Simulation summary

the reaction TaCp(CO)4(g) + 2 SiH3CH3(g) → TaSi2(s) + 7/3 CH3CCH(g) + 4 CO(g) + 23/6 H2(g) was studied in rev-vdW-DF2 (remark: this method missed its lab check, putting depositions too far uphill), where its ΔE_elec of reaction equals 7.03 eV, its Gibbs reaction energy at 200 °C, all gases at 1 bar each equals 1.75 eV, its Gibbs reaction energy at 300 °C, all gases at 1 bar each equals 0.78 eV and its Gibbs reaction energy at 400 °C, all gases at 1 bar each equals -0.19 eV. Ru replacing C in Ta2C (ditantalum carbide) [P-3m1, no. 164] was studied in r²SCAN, where its q_Bader(Ru) equals -1.56 e, its local magnetic moment on Ru equals 0.0 μB, its relaxation volume equals 16.3 Å3 and its shortest ruthenium-tantalum distance equals 2.25 Å. the reaction Ti(NH3)Cp2* → Ti(NH3)(Cp)* + (Cp)* on N/Ti-terminated TiN(100) was studied in optB88-vdW//rev-vdW-DF2 (remark: the same calculation in rev-vdW-DF2 missed its lab check; DFT didn't follow the whole path), where its E_a from the adsorbed reactant equals 0.38 eV. Within optB88-vdW//rev-vdW-DF2, the RuCl4 + H → RuCl3 + HCl reaction with all species adsorbed on Ru(0001) (remark: this method puts whole depositions too far uphill) is found to have a surface reaction energy ΔE, each adsorbate in its own cell of 1.88 eV. HCOOH adsorbed on bare Si(100), with buckled dimers (p(2×2)) (coverage 0.85 per nm², intact) was studied in r²SCAN+rVV10 (remark: this method missed its lab check; at best metastable, as a reacted form is lower in r2SCAN+rVV10), where its adsorption energy E_ads (negative = exothermic) equals -1.66 eV. Within r²SCAN+rVV10//rev-vdW-DF2, SiF adsorbed on Si-terminated CoSi2(111) (remark: the same calculation in rev-vdW-DF2 missed its lab check) is found to have a formation energy taking HF(g), SiH4(g) and H2(g) as reference states of -2.09 eV. Within HSE06 on r²SCAN geometries, an added Al atom in a-Al2SiO5 (charge q = +3, average of all cells) (remark: not checked against measurements; a learned potential made the glass; a lower path may be missing) is found to have a diffusion barrier for 10 Å of travel starting at the global-minimum site of 3.11 eV. A Zn atom (bonded to 4 O; 2.44 Å from the defect) at interstitial H (charge -1; as a hydroxyl; nearest metals Zn at 2.4 Å, In at 2.7 Å, Zn at 2.8 Å, In at 2.9 Å and In at 2.9 Å) in amorphous InGaZnO4 of low density (5.24 g/cm³) was studied in HSE06 on r²SCAN geometries (remark: such values missed their lab check; a learned potential made the glass; it may ionize in a larger cell; metals trap two of the electrons, and in HSE06 such forms are almost never as stable as charge +1), where its C_Q(⁶⁷Zn) equals 25.2 MHz. NH3 adsorbed on the amorphous SiO2 surface carrying 4.1 OH per square nanometre (associative (non-dissociative) adsorption at 0.69 nm⁻²) was studied in HSE06-D3//r²SCAN+rVV10 (remark: the same calculation in r2SCAN+rVV10 missed its lab check; one small patch, and a learned potential made the glass; the surface is metastable, as it has a lower form), where its adsorption energy E_ads (negative = exothermic) equals -0.90 eV. the oxidation of the Si–Ge bond in the SiGe cluster model Si(GeH3)(OH)2-GeH3 by H2SO5 in aqueous solution (3 extra explicit H2O, preassociated etchant at 1 mol/L, concerted oxidation) was studied in ωB97M-V/SMD//B3LYP-D4 (remark: this method missed its lab check; a structure keeps a stray imaginary mode), where its Gibbs energy of the transition state relative to the separated reactants (Si-O forms, Ge-O forms, Si-Ge breaks, O-O breaks and 2 H transfers, 25 °C) equals 97.6 kJ/mol. HNMe2 adsorbed on β-Si3N4(0001) with 6.0 NH2 and 6.0 NH per nm² (coverage 0.67 per nm², intact) was studied in r²SCAN+rVV10, where its distortion energy of the surface on adsorption equals 0.12 eV, its deformation energy of the adsorbate equals 0.00 eV, its interaction energy between the deformed adsorbate and the deformed surface equals -0.53 eV and its E_ads,nl (nonlocal dispersion part of the adsorption energy) equals -0.20 eV. An O atom (bonded to 3 In and 1 Ga; 2.55 Å from the defect) at interstitial H (charge -1; as a hydroxyl; nearest metals Ga at 2.4 Å, In at 2.6 Å, In at 2.7 Å, In at 2.8 Å and In at 3.2 Å) in amorphous mixed oxide of indium, gallium and zinc in the atomic proportions 4:1:1 was studied in r²SCAN (remark: not checked against measurements; a learned potential made the glass; metals trap two of the electrons, and in HSE06 such forms are almost never as stable as charge +1; includes a lasting rearrangement of the glass; without the cell's charged background, about 0.2 eV higher per unit of positive charge; with the core hole its sign may differ), where its ΔE_B(O 1s, initial state) with respect to the pristine-film O average equals 0.22 eV and its defect-induced initial-state shift in the O 1s binding energy of the same atom equals -0.09 eV. Within r²SCAN+rVV10//rev-vdW-DF2, the surface reaction AlH3(N(CH3)3)(ads) → AlH3(ads) + N(CH3)3(ads) on Cu(111) (remark: this method puts whole depositions too far uphill) is found to have a surface reaction energy ΔE, each adsorbate in its own cell of 0.26 eV. Within HSE06 (relaxed in HSE06), substitutional F on the O site in amorphous In-Zn-O (In:Zn = 2:1) (remark: a learned potential made the glass; not checked against measurements; the sites that gave a value needn't be typical) is found to have an intersite standard deviation of the energy change on filling the oxygen vacancy (per ½F2 consumed, vacant site charge 0, filled site charge +1, ε_F at the CBM) of 0.58 eV. Within ωB97M-V//ωB97X-D3(BJ), the gas-phase unimolecular decomposition of the PdF3 cation to PdF2 + F⁺ (remark: not checked against measurements; a ground state's spin is unsure) is found to have a dissociation energy at 0 K of 6.64 eV. Within RPBE ΔSCF on r²SCAN+rVV10 geometries, a surface Ti atom (bonded to 8 Si, and to F of the adsorbate; level with the adsorbate-free surface's top heavy atom) beside intact adsorbed HF on bare C54-phase TiSi2(001) (coverage = 0.64/nm2) (remark: its lab check passed, but had no case like this; the thin slab distorts; the surface is metastable, as it has a lower form) is found to have a Ti 2p3/2 CLS relative to the substrate component of 0.60 eV.